Computed values

Within ωB97M-V//ωB97X-D3(BJ), gaseous P(iPr)Cl2 (name: dichloro(isopropyl)phosphine) is found to have an IE_v of 9.39 eV.
Within r2SCAN+rVV10, a single layer of SnS-type SnSe (at +4% strain along the armchair axis with the other axis held, in a form with no polar shift, on the polar form's lattice) (remark: not checked against measurements) is found to have a total energy with respect to the polar structure of 182.53 meV per 4-atom cell.
Within r2SCAN+rVV10, Zr(NEtMe)4 adsorbed on bare bixbyite In2O3(111) (coverage 0.56 per nm², intact) is found to have an adsorption-induced deformation energy of the surface of 0.56 eV, an adsorbate preparation energy of 1.47 eV, an E$_{int}$ between the deformed adsorbate and surface of -5.34 eV and a nonlocal dispersion contribution to the adsorption energy of -1.25 eV.
CrB-type YSi ((001) top surface, current in that plane and perpendicular to [100], single crystal with fully diffuse surfaces) was studied in r2SCAN + a Boltzmann size-effect model (remark: not checked against measurements; its bulk resistivity comes from a calculation that missed its lab check), where its 295 K resistivity of a 5 nm-thick film equals 99.2 micro-ohm cm, its 295 K resistivity of a 10 nm-thick film equals 68.2 micro-ohm cm and its 295 K resistivity of a 20 nm-thick film equals 51.9 micro-ohm cm.
Ta(NMe2)5 adsorbed on Ru(0001), with a quarter layer of O in hcp hollows (2×2) (coverage 0.99 per nm², intact) was studied in r2SCAN+rVV10, where its total Bader charge summed over the adsorbate atoms, net of nuclear charge equals 0.24 e and its ΔΦ$_{ads}$ equals -1.72 eV.
Within r2SCAN+rVV10//rev-vdW-DF2, the reaction Mo(CH2CHCH)Cp(CO)2* → MoCp(CO)2* + CH2CHCH* on Mo(110) (remark: the same calculation in rev-vdW-DF2 missed its lab check) is found to have an energy barrier for the surface reaction from the adsorbed initial state of 0.42 eV.
fluorinated monoclinic HfO$_2$(001), with 7.6 bridging F per nm², after adsorbing 5.7 HF per nm² (1.05 nm² cell) was studied in r2SCAN+rVV10 (remark: a rebuilt layer, which a real surface needn't reach; the starting surface has a lower form), where its broken backbonds per supercell equals 2.
a rutile TiO$_2$ supercell (8 formula units) containing 1 oxygen vacancy and 2 La substituting for Ti (lowest arrangement found, (001) film at -2% biaxial strain, space group P1) was studied in HSE06 on r2SCAN+rVV10 geometries (remark: not checked against measurements; the rutile cell is partly reconstructed), where its calculated band gap equals 4.42 eV.
Within ωB97M-V//ωB97X-D3(BJ), gaseous W(CO)(N2) (name: carbonyl(dinitrogen)tungsten) (remark: not checked against measurements; a ground state's spin is unsure) is found to have an IE_v of 6.54 eV and an adiabatic ionization energy of 6.35 eV.
The reaction O-H* + GaMe3 → O-GaMe2* + CH4 (first ligand exchange) on α-cristobalite SiO$_2$(101) surface with a single-silanol density of 4.9 nm⁻² (1.63 nm² cell) was studied in HSE06-D3(BJ)//r2SCAN+rVV10 (remark: r2SCAN+rVV10 missed its lab check on barriers), where its transition-state energy relative to the adsorbed state equals 0.78 eV, its transition state energy with respect to the isolated reactants equals -0.05 eV, its reverse barrier from the adsorbed products equals 1.58 eV and its energetic span of the reaction path, desorption included (largest rise from any state to a later one) equals 0.78 eV.
Within TASK on r2SCAN geometries, diamond-structure Ge (Fd-3m) in which Sb replaces 1.56% of the atoms (N_Sb = 6.8×10²⁰ cm⁻³) (periodic array of neutral dopants, at the undoped r2SCAN lattice, no spin-orbit coupling, conduction band edge taken at L) (remark: not checked against measurements) is found to have a cell volume times rms matrix element of the dopant potential between conduction states separated by 0.96 Å⁻¹ and lying 0.02 eV from the band edge of 5 eV Å³.
Al(CH$_3$)ClF(a) → AlClF(a) + CH$_3$(a), RhAl(110), Al/Rh termination was studied in r2SCAN+rVV10//rev-vdW-DF2 (remark: the same calculation in rev-vdW-DF2 missed its lab check), where its energy barrier for the surface reaction from the adsorbed initial state equals 0.25 eV and its apparent activation barrier, referenced to the gas-phase reactant equals -1.90 eV.
L12 LaPd$_3$ (r2SCAN structure) was studied in LAK, where its ballistic-limit conductance per cross-sectional area, current crossing the (001) plane equals 0.354 ×10¹⁵ S/m², its ballistic-limit conductance per cross-sectional area, current crossing the (110) plane equals 0.394 ×10¹⁵ S/m² and its ballistic-limit conductance per cross-sectional area, current crossing the (111) plane equals 0.420 ×10¹⁵ S/m².
Within RPBE on r2SCAN+rVV10 geometries, one In atom on a free-standing octahedral (1T) ZrS$_2$ monolayer missing one S atom from the upper face and a nearest S atom from the lower face (remark: not checked against measurements; the empty opening is metastable; assumes that the spin changes freely) is found to have a penetration barrier through the sheet from the landing site of 1.52 eV.
A C atom (bonded to H and 2 O, and to N of the surface) of intact adsorbed HCOOH on pristine AlN (10$\bar{1}$0) facet (coverage 1.08 per nm²) was studied in PBEsol ΔSCF on r2SCAN+rVV10 geometries (remark: its lab check passed, but had no case like this; at best metastable, as a reacted form is lower), where its E$_B$(C 1s) (adsorbate-free surface E$_{vac}$ = 0, calibrated to one experimental line) equals 292.60 eV.
P42/nmc HfO$_2$ containing 6.25 cation% Sc, compensating O vacancies on 1.56% and further uncompensated O vacancies on 3.12% of the O sites (stress-free, one quasi-random Hf30Sc2O61 cell) was studied in DFT-PBEsol (remark: the same calculation in r2SCAN+rVV10 missed its lab check; the tetragonal cell is distorted, and is tetragonal only on average), where its energy relative to the polar orthorhombic Pca2_1 phase equals 33.7 meV per formula unit.
Within DFT (r2SCAN), an unsupported (001) film with a thickness of 3.13 nm, made of MoSi$_2$ (molybdenum silicide) (I4/mmm, No. 139) (24 atomic layers, both faces Si-terminated and cut 1.29 Å above the next Mo layer, 300 K, current along [010], by projection on atomic spheres) is found to have a proportion of the total ballistic conductance G$_{bal}$ in atomic plane 7 from the top (a plane of silicon) of 0.5 %, a proportion of the total ballistic conductance G$_{bal}$ in atomic plane 8 from the top (a plane of molybdenum) of 7.0 %, a proportion of the total ballistic conductance G$_{bal}$ in atomic plane 9 from the top (a plane of silicon) of 0.5 %, a proportion of the total ballistic conductance G$_{bal}$ in atomic plane 10 from the top (a plane of silicon) of 0.6 %, a proportion of the total ballistic conductance G$_{bal}$ in atomic plane 11 from the top (a plane of molybdenum) of 6.9 % and a proportion of the total ballistic conductance G$_{bal}$ in atomic plane 12 from the top (a plane of silicon) of 0.6 %.
Within HISS + transition-state theory with r2SCAN prefactors, oxygen vacancy in 1:1:2 amorphous In-Ga-Zn oxide (In:Ga:Zn cation ratio) (162-atom sample no. 6) (remark: a learned potential made the glass; not checked against measurements) is found to have a lg(D / cm² s⁻¹) at 100 °C, Fermi level at E$_C$, with trapping at charge 0 of -22.4, a lg(D / cm² s⁻¹) at 200 °C, Fermi level at E$_C$, with trapping at charge 0 of -17.7, a lg(D / cm² s⁻¹) at 300 °C, Fermi level at E$_C$, with trapping at charge 0 of -14.7 and a lg(D / cm² s⁻¹) at 400 °C, Fermi level at E$_C$, with trapping at charge 0 of -12.6.
Within ωB97X-D3(BJ), gaseous InBr2⁺ (singlet, cation of: indium dibromide) is found to have a zero-point energy of 0.048 eV.
Within DFT (r2SCAN), a Ga atom (with a share of the trapped electrons; neighbours O at 1.82, 1.87 and 1.94 Å; nearest metal In at 2.57 Å; 2.69 Å from the defect) at an O vacancy holding one H (charge -1; as H on metal; the missing O was bonded to 1 In, 1 Ga and 2 Zn; nearest metals Zn at 1.9 Å, Zn at 2.1 Å, In at 2.7 Å, Ga at 2.7 Å and Zn at 3.1 Å) in glassy InGaZnO$_4$ (remark: not checked against measurements; a learned potential made the glass; metals trap two of the electrons, and in HSE06 such forms are almost never as stable as charge +1; without the cell's charged background, about 0.2 eV higher per unit of positive charge; with the core hole its sign may differ) is found to have a Ga 1s binding energy shift in the initial-state approximation, relative to the Ga mean in the pristine film of -0.14 eV and an initial-state chemical shift of the Ga 1s XPS binding energy from the same atom's defect-free value of -0.03 eV.
Cl on C's site in 3C-SiC (F-43m) (charge +1, no free-carrier scattering, 1e20 defects/cm³) was studied in PBEsol (partly with r2SCAN force constants) + T-matrix and Boltzmann transport (remark: the same calculation in r2SCAN missed its lab check on dopants that give free carriers; the defect's scattering is probably a little low; from a small supercell, whose images affect the defect strongly), where its mean phonon-defect scattering rate τ⁻¹ at a frequency of 2 THz equals 0.25 ns⁻¹, its mean phonon-defect scattering rate τ⁻¹ at a frequency of 3 THz equals 1.8 ns⁻¹, its mean phonon-defect scattering rate τ⁻¹ at a frequency of 4 THz equals 12 ns⁻¹, its mean phonon-defect scattering rate τ⁻¹ at a frequency of 6 THz equals 280 ns⁻¹, its mean phonon-defect scattering rate τ⁻¹ at a frequency of 8 THz equals 150 ns⁻¹ and its mean phonon-defect scattering rate τ⁻¹ at a frequency of 12 THz equals 110 ns⁻¹.
Within PBE0-D3(BJ)//ωB97X-D3(BJ), the gas-phase dissociation SiCl(NMe2)3 → SiCl(NMe2)2 + NMe2 (remark: not checked against measurements) is found to have a bond dissociation energy (BDE) at 0 K of 3.98 eV.
the reaction Ni(CH2CHCH2)* + H* → Ni* + CH3CHCH2* on Ni-terminated δ-Ni2Si(100) (axes b < a < c) was studied in r2SCAN+rVV10//rev-vdW-DF2 (remark: the same calculation in rev-vdW-DF2 missed its lab check; the saddle is only one stage's, and another may be higher; DFT didn't follow the whole path), where its E$_{act}$ vs. separately adsorbed reactants equals 0.43 eV.
Within PBEsol (partly with r2SCAN force constants) + T-matrix and Boltzmann transport, As on Al's site in zinc-blende AlP (F-43m) (neutral) (remark: the same calculation in r2SCAN missed its lab check; from a small supercell, whose images affect the defect strongly) is found to have a lattice contribution to the thermal conductivity at room temperature with 1 × 10¹⁷ defects per cm³ of 82.2 W m-1 K-1, a phonon thermal conductivity at room temperature and a defect density of 1 × 10¹⁸ cm⁻³ of 78.4 W m-1 K-1, a lattice thermal conductivity κ$_l$ (300 K, 1e19 defects/cm³) of 62.2 W m-1 K-1, a lattice thermal conductivity κ$_L$ (300 K, 1e20 defects/cm³) of 33.7 W m-1 K-1 and a lattice thermal conductivity κ$_L$ (300 K, 1e21 defects/cm³) of 11.2 W m-1 K-1.
Within r2SCAN+rVV10, a pseudomorphic Zn film on Cu(100) is found to have a film strain from lattice misfit, fcc (100) at the same volume per atom as the unstrained state (positive for tension) of -7.4 %.
Within rev-vdW-DF2, solid Hf(C9H27Si4)(NMe2)3 (C9H27Si4 has SMILES C[Si](C)(C)[Si-]([Si](C)(C)C)[Si](C)(C)C) (molecular crystal, space group R3c, 2 formula units per primitive cell) (remark: this method missed its lab check on differences between like compounds; this functional's sublimation energies depend on the pseudopotentials) is found to have a static sublimation energy without vibrational contributions of 139.4 kJ/mol, a molar sublimation enthalpy Δ_subH_m(298 K) of 136.2 kJ/mol, an intermolecular cohesive energy (molecules fixed in their crystal conformation) of 144.5 kJ/mol and a single-molecule energy change on optimisation in vacuo from the solid-state geometry of -5.1 kJ/mol.
Within CCSD(T)//ωB97X-D3(BJ), the gas-phase dissociation ZnH(tBu) → ZnH + tBu (remark: not checked against measurements) is found to have a bond dissociation energy (BDE) at 0 K of 2.80 eV.
the gas-phase dissociative ionization e⁻ + Pd(allyl)F → PdF + allyl⁺ + 2 e⁻ was studied in B2GP-PLYP-D3(BJ)//ωB97X-D3(BJ) (remark: not checked against measurements), where its thermodynamic threshold (T = 0 K) equals 11.05 eV.
Within r2SCAN+rVV10+SOC, the adsorbed Ge atom on suspended monolayer GeS with the puckered, black-phosphorus-like structure (remark: an unsure charge correction; such values missed their lab check) is found to have a trap level E$_t$ − E$_v$ (−1/0) of 1.88 eV, a trap depth E$_c$ − E$_t$ (−1/0) of 0.07 eV, an ε(0/-1) − E$_{vac}$ of -3.45 eV, a trap level E$_t$ − E$_v$ (−2/−1) of 2.29 eV, a trap depth E$_c$ − E$_t$ (−2/−1) of -0.34 eV and an ε(-1/-2) − E$_{vac}$ of -3.04 eV.
The reaction N-H* + N-SiH3* → (N)2SiH2* + H2 (later ligand exchange; following N-H* + SiH3(NiPr2) → N-SiH3* + HNiPr2; the grafted Si is bonded to one NH of the surface) on beta-Si$_3$N$_4$ (0001) surface, 6.0 NH$_2$/nm² + 6.0 NH/nm² (1.50 nm² cell) was studied in ωB97M-V//r2SCAN+rVV10 with a CCSD(T) cluster correction (remark: not checked against measurements), where its overall reaction energy, products separated equals 0.00 eV, its reaction energy to the adsorbed products, before desorption equals -0.08 eV and its desorption energy of the volatile product equals 0.08 eV.
a freestanding ZrO$_2$ membrane with (100) faces and 4 cation layers, derived from the polar oIII polymorph (Pca2_1) (polar axis c, in-plane lattice relaxed, with areas as cut, bare) was studied in r2SCAN+rVV10 (remark: not checked against measurements), where its d_1,2 (cation layers numbered from the higher-E$_{vac}$ surface) equals 2.525 Å, its d_2,3 (cation layers numbered from the higher-E$_{vac}$ surface) equals 2.685 Å and its d_3,4 (cation layers numbered from the higher-E$_{vac}$ surface) equals 2.599 Å.
The reaction Si-CH3 + HCl → Si-Cl + CH4 of one molecule with one Si-CH3 bond in Si$_{36}$N$_{22}$C$_{28}$H$_{54}$ model of a-SiCN:H at 39 at% H (at one 1.87 Å bond picked as typical, with the attacked Si bonded to 1 H and 3 C, and the leaving C to 3 H and 1 Si at angles of 105°, 113° and 114° to the bond) was studied in r2SCAN on r2SCAN+rVV10 geometries (remark: not checked against measurements; the glass is a bond-switching model), where its reactant complex energy with respect to the isolated molecule and the empty glass equals -0.35 eV.